| compound | system | theory | remark | result |
|---|---|---|---|---|
| F-terminated wurtzite ZnO(10-10) with 11.9 F/nm² | etch step *ZnF2 + HF(g) → *ZnF2-F + H (on 1 O) (HF splitting its H-F bond), 1.34 nm² cell | rev-vdW-DF2//r2SCAN+rVV10 | not checked against measurements; the surface is metastable, as it has a lower form | binding energy of the reactant on the surface before reaction (negative if bound) -0.41 eV; reaction energy relative to the separated reactants -0.74 eV |
| Yb-doped antipolar orthorhombic Pbca HfO₂ with 6.25% Yb on the cation sites and 1.56% charge-compensating O vacancies on the O sites | stress-free, one quasi-random Hf30Yb2O63 cell | DFT-r2SCAN | not checked against measurements | total energy difference with respect to the polar Pca2_1 polymorph -11.7 meV per formula unit |